{"formula": "cubic perovskite TiSrO₃", "case": "C_Ti", "xc": "r²SCAN", "Bader charge of the C atom (defect charge +4) [e]": 2.30, "Bader charge of the C atom (defect charge 0) [e]": 2.31}
{"formula": "Si monovacancy on the Lu termination of CrB-type LuSi(010)", "case": "non-reconstructed surface, lowest-γ termination", "xc": "PBEsol + transition-state theory with r²SCAN vibrations", "remark": "the same calculation in r2SCAN missed its lab check on pure metals' adatoms; uses lower magnetic states in which it wasn't relaxed; this ideal face wouldn't be stable in equilibrium", "log10 of the defect's own diffusion coefficient in cm²/s at 300 °C (across [001])": -29.6, "log10 of the surface mass-transport diffusivity δD in cm³/s at 100 °C (across [001], stoichiometric crystal)": -75.8, "log10 of the surface mass-transport diffusivity δD in cm³/s at 300 °C (across [001], stoichiometric crystal)": -52.1, "log10 of the surface mass-transport diffusivity δD in cm³/s at 400 °C (across [001], stoichiometric crystal)": -45.6}
{"formula": "cubic Laves phase Be₂Ta", "case": "structure optimized with r2SCAN", "xc": "GGA-PBEsol", "ballistic conductance per area (across the (001) plane) [×10¹⁵ S/m²]": 0.453, "ballistic conductance per area (across the (110) plane) [×10¹⁵ S/m²]": 0.469, "ballistic conductance per area (across the (111) plane) [×10¹⁵ S/m²]": 0.484}
{"formula": "4H-SiC(0001), with one H on each top Si atom", "case": "reaction Si-H* + SiMe3(NMe2) → Si-SiMe3* + HNMe2 (ligand exchange on a hydrogen-ended surface), A = 0.98 nm² per surface cell", "xc": "ωB97M-V//r²SCAN+rVV10", "remark": "not checked against measurements; on the hexagonally stacked one of this polytype's two terraces", "adsorption energy before reaction (negative if bound) [eV]": -0.52, "reaction energy (from the separated reactants to the separated products) [eV]": 0.78, "reaction energy (from the separated reactants to the adsorbed products, before desorption) [eV]": 0.43, "desorption energy of the gaseous product [eV]": 0.35}
{"formula": "bare CoSi₂(111) slab whose topmost trilayer is Si–Co–Si", "case": "I atom (bonded to Si) of intact adsorbed SiH2I2, θ = 0.91 nm⁻²", "xc": "PBEsol ΔSCF on r²SCAN+rVV10 geometries", "remark": "its lab check passed, but had no case like this; at best metastable, as a reacted form is lower", "core-level I 3d5/2 binding energy (from the Fermi level, calibrated to one measured line) [eV]": 620.33}
{"formula": "ZB ZnO containing 4.17% strontium (cation basis)", "case": "stress-free, Zn₄₆Sr₂O₄₈ SQS supercell, one configuration", "xc": "HSE06 on r²SCAN+rVV10 geometries", "remark": "not checked against measurements", "energy relative to the wurtzite phase [meV per formula unit]": 25.2}
{"formula": "second transition state in the aqueous cleavage of the Si-H bond of Si(AsH2)(SiH3)(OH)-H (a cluster model of silicon with arsenic) by F⁻", "case": "3 further explicit waters, etchant at 1 mol/L, associative path; at this point: Si-H breaks", "xc": "ωB97M-V/SMD//B3LYP-D4", "Si-H Wiberg bond order (bond to the leaving group)": 0.05, "intrinsic atomic orbital charge on the central Si [e]": 1.20, "intrinsic atomic orbital charge on the leaving H [e]": -0.54}
{"formula": "single Sc atom on freestanding pristine monolayer 1T-PtSe₂", "case": "at the relaxed adatom position", "xc": "r²SCAN+rVV10", "remark": "this method missed its lab check", "distance from the sheet's mid-plane [Å]": 1.43}